crystal	method	remark	0 K thermochemical limit for the reaction [eV]
gas-phase dissociative ionization e⁻ + Al(SiMe3)Cl2 → Al(SiMe3)Cl⁺ (rearranged) + Cl + 2 e⁻	r2SCAN-D4//ωB97X-D3(BJ)	not checked against measurements	11.22
gas-phase ion-pair formation e⁻ + Mo(vinyl)F5 → MoF5⁻ + C2H3⁺ + e⁻	r2SCAN-D4//ωB97X-D3(BJ)	not checked against measurements	7.46
the gas-phase dissociative ionization e⁻ + SbOBr → SbBr⁺ + O + 2 e⁻	CCSD(T)//ωB97X-D3(BJ)	not checked against measurements	12.71
gas-phase ion-pair formation e⁻ + BEtCl → BCl⁻ + C2H5⁺ + e⁻	B2GP-PLYP-D3(BJ)//ωB97X-D3(BJ)	not checked against measurements	10.83